Calculated properties

| formula | symmetry | system | method | remark | ΔE_f [eV/atom] |
|---|---|---|---|---|---|
| Pt5Ru | Cmmm | - | DFT (PBEsol) | - | 0.02 |
| orthorhombic AuCuSc₄Hf₂ | Pmmm | 2 + 2 superlattice | DFT (r2SCAN) | - | -0.24 |
| orthorhombic PbSnRh | Cmce | 1 + 1 superlattice | SCAN | doubtful: it includes the strain energy of another functional's geometry | -0.23 |
| Hf2ZrTiSi4 | Pm | - | DFT (r2SCAN) | - | -0.86 |
| monoclinic IrAgBa₂S₄ | C2/m | 1 + 1 superlattice | TM | doubtful: it includes the strain energy of another functional's geometry | -1.07 |
| tetragonal Bi₂AuCuSr₄ | P4/mmm | 1 + 1 superlattice | DFT (r2SCAN) | - | -0.77 |
| Pb2HfZrO6 | Amm2 | 1 + 1 superlattice | DFT (r2SCAN) | - | -2.81 |
| Ta3Pt | Pm-3n | - | DFT (PBEsol) | - | -0.42 |
| MnAsTe2 | R-3m | 2 + 2 superlattice | PET-OMat-S (machine-learned potential) | - | 0.05 |
| InGa2AsPSb | Pmm2 | 1 + 1 superlattice | DFT (PBEsol) | - | -0.19 |
| FeCoPt2Ni2 | P-6m2 | 1 + 1 superlattice | MACE-MPA-0 (machine-learned potential) | - | -0.06 |
| tetragonal Al₂ZnLaGe | I4mm | - | DFT (PBEsol) | - | -0.48 |
| V2RuPt | Pmmm | 2 + 2 superlattice | SevenNet-l3i5 (machine-learned potential) | - | -0.35 |
| tetragonal Al₂PdNiTc₂Ti₂ | P4̄m2 | 1 + 1 superlattice | DFT (r2SCAN) | - | -0.66 |
| orthorhombic ordered Ta₀.₅Nb₀.₅Pd | Pmma | 1 + 1 superlattice | hybrid DFT (HSE06) | - | -0.45 |
| orthorhombic ordered Zr₀.₅Ti₀.₅Ge₂ | Amm2 | - | PET-MAD-S 1.6 (machine-learned potential) | - | -0.51 |
| Ge2HfZrO6 | Pm | 1 + 1 superlattice | DFT (r2SCAN) | - | -2.70 |
| cubic BiInAg₄ | F4̄3m | - | DFT (PBEsol) | - | 0.01 |
| tetragonal Mn₂HfAs₂ | I4/mmm | - | RPA@r2SCAN | - | -0.28 |
| CuHg2BSe4 | I-4 | - | DFT (PBEsol) | - | -0.15 |
| TaSe₂ | - | 2D slab | vdW-DF3-opt2 | doubtful: it includes the strain energy of another functional's geometry | -0.74 |
| HfNbCS | P-6m2 | - | RPA@r2SCAN | - | -1.24 |
| hexagonal GaZnPd₄Zr₂ | P6̄m2 | 2 + 2 superlattice | PET-OMAD-S (machine-learned potential) | - | -0.73 |
| monoclinic Ta₂LuYS₈ | P2/m | 2 + 2 superlattice | vdW-DF-cx | doubtful: it includes the strain energy of another functional's geometry | -1.57 |